Computed values

Crystal; Case; Method; Remark; Surface segregation energy of an antisite defect in bulk CuAl2 to the CuAl2 fracture surface, negative if bound [eV]
Al substituting for Cu at the metastable form of the coincidence interface of Al-terminated θ-CuAl2(001) with Ta-terminated WC-type TaN(0001); antisite coverage of 1 per 1.08 nm², lattice matching 3:15 (surface cells), θ = 15°, ε(TaN) = 0.1%, -3.7%; DFT-r2SCAN; "not checked against measurements; an idealized interface, with no sites tried inside the TaN; the clean interface may be only metastable; the fracture surfaces are metastable; a lower, rearranged form on a fracture surface isn't counted; the host has moments that may be an artifact; the conductor would break within itself first"; -0.53